First-principles data

1. B2 IrAl (Pm-3m), (110) surface, 16.9 Å film: PBE work function 5.00 eV
2. Li5Cl3Br2 (R-3m), I substituting for Br, 1 in 8: HSEsol computed widest gap near the Fermi level 5.749 eV, computed gap between filled and empty levels 5.749 eV
3. titanium tin selenide (TiSnSe$_4$) (Pmn2$_1$), two-dimensional (2D) nanosheet, thickness 1 layer: rev-vdW-DF2 density of states within about 0.2 eV of the Fermi level 0.240 states/eV per atom
4. alpha-AlLiO$_2$ (R$\bar{3}$m), Ge-on-Al substitution (GeAl), +1% (0001) biaxial strain ({111} of the parent cubic lattice), 1 out of 13 replaced: PBEsol computed widest gap near the Fermi level 3.702 eV, computed gap between filled and empty levels 0.276 eV
5. TiMoN2 (P-6), W substituting for Mo (site 1 of 3), 1 in 9: PBEsol density of states within about 0.4 eV of the Fermi level 0.287 states/eV per atom
6. Ge$_3$Si$_7$ (Imm2): PBE volume 21.3 Å³ per atom
7. NbTaYLaO$_8$ (P2): PBE (remark: doubtful) mean electron effective mass 2.92 electron masses
8. magnesium zinc oxide (Mg$_5$ZnO$_6$) (P31m), neutral Mg vacancy defect (VMg) (site 2 of 2), supercell size: 36 atoms: PBEsol net spin moment of the cell 2 μB, largest spin moment on one atom 0.294 μB
9. Co-Ga compound Co$_3$Ga (P6$_3$/mmc), (0001) slab, t$_{film}$ = 6.1 Å: PBEsol surface energy 1.94 J/m²
10. LaRu3Si2 (P6/mmm): r2SCAN (remark: doubtful: it relaxed to a cell whose proportions differ from the given one's by over 8%) density of states within about 0.4 eV of the Fermi level 0.402 states/eV per atom
11. AlGaNAs (P3m1): PBE formation energy -0.32 eV per atom
12. Al$_6$C$_3$SeS$_2$, (10$\bar{1}$0) slab, ~10 Å thick ({11-20} of the parent hexagonal lattice): PBE computed band gap 1.57 eV